Q: What does DFT-PBEsol give for orthorhombic Ba2In2O5 (#46) (-1.5% axial strain in the [100] direction)?
A: The longest distance from O to its first shell of neighbours is 2.162 Å and the mean transverse strain is 0.604 %.